Calculated properties

r²SCAN gives an O atom (bonded to 2 In and 2 Zn at 1.99 to 2.24 Å) in In-Zn-O in the amorphous phase (In:Zn at. ratio 1:1) (defect-free, melt-quenched sample 2) (remark: such values missed their lab check; a learned potential made the glass) a nuclear quadrupole coupling constant C_Q of ¹⁷O of -1.51 MHz and an electric field gradient asymmetry parameter of 0.52. LAK on r²SCAN geometries gives an O atom (bonded to 1 In and 3 Zn; 3.90 Å from the defect) at interstitial H (charge -1; as a hydroxyl; nearest metals Ga at 2.3 Å, Ga at 2.4 Å, Zn at 2.6 Å, Zn at 2.6 Å and Zn at 2.6 Å) in non-crystalline In–Ga–Zn oxide with [In]:[Ga]:[Zn] = 2:1:1 (remark: such values missed their lab check; a learned potential made the glass; it may ionize in a larger cell; metals trap two of the electrons, and in HSE06 such forms are almost never as stable as charge +1) a nuclear quadrupole coupling constant C_Q of ¹⁷O of -2.21 MHz.